Within ωB97M-V//ωB97X-D3(BJ), the gas-phase ion-pair formation e⁻ + Ca(allyl)2 → Ca(allyl)⁺ + allyl⁻ + e⁻ (remark: not checked against measurements) is found to have a thermochemical onset at 0 K of 7.29 eV.
Within a collision-limit estimate on r²SCAN-D4//PBE0-D3(BJ), the gas-phase reaction GeF(OH)3 → Ge(OH)3 + F (remark: not checked against measurements) is found to have an upper limit of log10 k∞ (k∞ in s⁻¹) at 200 °C of -40.5, an upper limit of log10 k∞ (k∞ in s⁻¹) at 300 °C of -30.5 and an upper limit of log10 k∞ (k∞ in s⁻¹) at 400 °C of -23.4.
Interstitial H (charge +1; 4.7 Å into the GaN from the interface at the Ga face (0001) of GaN; nearest its centre are H at 0.0 Å, N at 1.0 Å and Ga at 2.0 Å) in a stack of SiO2 on the polar faces of GaN was studied in PBEsol on HSE06 geometries (remark: atoms' shifts narrowly missed their lab check; one small model of the interface), where its change in initial-state N 1s binding energy caused by the defect at one atom 3.2 Å from its centre equals 0.31 eV, its change in initial-state Ga 2p binding energy caused by the defect at one atom 3.3 Å from its centre equals 0.32 eV, its change in initial-state N 1s binding energy caused by the defect at one atom 3.4 Å from its centre equals 0.32 eV and its change in initial-state Ga 2p binding energy caused by the defect at one atom 3.6 Å from its centre equals 0.31 eV.
The reaction HfCp(NMe2)3 → Hf(C5H5)(NMe2)2* + NMe2* (HfCp(NMe2)3 = (cyclopentadienyl)tris(dimethylamido)hafnium) at a full inhibitor layer of butanal (bound by butanal → C4H7O* + ½ H2; 3.8 per nm²) on bare Ru(0001) (1.57 nm² cell, gas at 10 Pa) was studied in transition-state theory on r²SCAN+rVV10 (remark: not checked against measurements; an unconfirmed saddle; the product can fall back, so it assumes a further step that takes 1 s; with estimated vibrations), where its log10 of the net turnover frequency in s⁻¹ at 150 °C, neglecting competing reactions equals -30.5, its log10 of the net turnover frequency in s⁻¹ at 250 °C, neglecting competing reactions equals -28.6 and its log10 of the net turnover frequency in s⁻¹ at 350 °C, neglecting competing reactions equals -27.3.
Within PBE0-D3(BJ)/SMD//B3LYP-D4, acid hydrolysis of the Hf–O bond in the HfO$_2$ cluster model Hf(OH)$_3$-OHf(OH)$_3$ by aqueous H$_3$O⁺ (1 M etchant, +3 explicit H2O, hydrolytic cleavage) (remark: this method missed its lab check; the change with temperature is unreliable; the metal has fewer neighbors than in many solids, so may react far more easily than its film; the metal may hold too few waters; ωB97M-V's barriers on metals are below measured ones; forms with a further bridge, which can be much lower, were left out) is found to have a common logarithm of the transition-state theory (TST) rate per bond per second in 1 molar etchant at 80 °C of 3.7 and a common logarithm of the transition-state theory (TST) rate per bond per second in 1 molar etchant at 160 °C of 5.1.
PH3 adsorbed on amorphous Si$_3$N$_4$ with 4.3 NH$_2$ and 4.3 NH per 100 Å² of surface (A = 1.16 nm², P = 10 Pa) was studied in transition-state theory on rev-vdW-DF2//r²SCAN+rVV10 (remark: not checked against measurements; one patch of a glass that a learned potential made; the slab has a lower form), where its log10 θ$_{mol}$,eq (fractional, non-reactive) at 250 °C equals -8.4.
A H interstitial (H$_\text{i}$) in cubic yttrium oxide [Ia$\bar{3}$] (charge -1, atom: O with 4 Y at 2.21 to 2.29 Å, 2.5 Å from the defect) was studied in PBEsol ΔSCF on r²SCAN geometries (remark: such values missed their lab check), where its O 1s core-electron binding energy shift (ΔCEBE) relative to the pristine lattice equals -0.35 eV.
Within optB88-vdW//r²SCAN+rVV10, the reaction NH2* + EtOH → OEt* + NH3 (EtOH = ethanol) on AlN(0001), with NH2 on three in four of the top Al atoms and NH3 on the rest (1.00 nm² cell) (remark: not checked against measurements; the gaseous product is hardly bound there; the polar slab has an unscreened field) is found to have an energy change of reaction from isolated reactants to adsorbed products of 2.41 eV.
the gas-phase reaction HfCl3(NMe2) → HfCl3 + NMe2 was studied in a collision-limit estimate on r²SCAN-D4//PBE0-D3(BJ) (remark: not checked against measurements), where its upper limit of log10 k∞ (k∞ in s⁻¹) at 200 °C equals -23.0, its upper limit of log10 k∞ (k∞ in s⁻¹) at 300 °C equals -15.7 and its upper limit of log10 k∞ (k∞ in s⁻¹) at 400 °C equals -10.6.
Within HSE06 on r²SCAN geometries, an O atom (bonded to 3 In and 1 Zn; 3.38 Å from the defect) at interstitial H (charge -1; as a hydroxyl; nearest metals Zn at 2.2 Å, In at 2.4 Å, In at 2.6 Å, In at 2.7 Å and Ga at 3.0 Å) in amorphous multicomponent oxide with In, Ga and Zn cations in a mole ratio of 3:1:2 (remark: such values missed their lab check; a learned potential made the glass; metals trap two of the electrons, and in HSE06 such forms are almost never as stable as charge +1) is found to have a NQCC C_Q for ¹⁷O of -2.23 MHz.
Tricarbonyl(trimethylenemethane)ruthenium adsorbed on a full inhibitor layer of ethanol (bound by EtOH → C2H5O* + ½ H2; 6.7 per nm²), less one molecule per cell, on bare tungsten(110) (cell footprint 1.48 nm²) was studied in rev-vdW-DF2//r²SCAN+rVV10 (remark: not checked against measurements; it binds more strongly between the inhibitors; the reference layer relaxed to a lower form), where its molecular adsorption energy (negative if bound) equals -0.24 eV.
Within one-shot HSE06 on r²SCAN+rVV10 orbitals and geometries, a free-standing (010) film of 3 cation layers cut from brookite (Pbca) TiO2 (indexed on a 9.2 × 5.4 × 5.1 Å cell, bare) (remark: not checked against measurements; the k-mesh can miss a band edge) is found to have an ionisation potential averaged over the two faces of 8.54 eV.
Within DFT (r2SCAN), tungsten at the coincidence-lattice interface between the (110) face of Mo and the (0001) face of Ti (1.05 nm² of interface per solute atom, supercell with 15:14 surface cells, rotation angle 0.4°, in-plane strains in Ti of 1.4% and -0.6%) (remark: not checked against measurements; an idealized interface, with no sites tried inside the Ti; the partner has distorted; a lower, rearranged form isn't counted; the host has moments that may be an artifact) is found to have a surface segregation energy E$_{seg}$^surf relative to substitution in bulk Mo, solute on the Mo fracture surface (negative if bound) of 0.01 eV.
CH$_3$O adsorbed on Al/Sc-terminated Al$_3$Sc(111) (1.16 nm² of surface per periodic cell) was studied in optB88-vdW//rev-vdW-DF2 (remark: not checked against measurements; the surface itself rearranges; at best metastable in rev-vdW-DF2), where its coverage-dependent average formation energy per adsorbate, θ = 11.2 nm⁻², relative to CH$_4$, H$_2$O and H$_2$ in the gas phase equals -0.17 eV.
Within harmonic transition-state theory on RPBE//rev-vdW-DF2, the reaction Rh(C2H4)(acac)* → Rh(acac)* + C2H4* on Rh(211) (acac: acetylacetonate) is found to have a log₁₀ of the forward rate constant k$_f$ (s⁻¹) at 200 °C of 6.8, a log₁₀ of the forward rate constant k$_f$ (s⁻¹) at 300 °C of 7.8, a log₁₀ of the forward rate constant k$_f$ (s⁻¹) at 400 °C of 8.4 and a log10(k$_{rev}$/s⁻¹) at 300 °C, per site at unit coverages of 2.3.
Within RPBE on r²SCAN+rVV10 geometries, one Nb atom on free-standing monolayer 1H-MoSe2 with two Se vacancies, one in each face and as close as they can be (remark: the same calculation in r2SCAN+rVV10 missed its lab check) is found to have a depth of the deepest binding site below the free-atom energy (positive if bound) of 4.90 eV, a transition-state energy for penetration relative to the free atom of -2.56 eV, a ΔE at the most stable site, relative to an adatom on the defect-free sheet of -3.20 eV and a relative energy of the pass-through transition state (zero: adatom on pristine sheet) of -0.86 eV.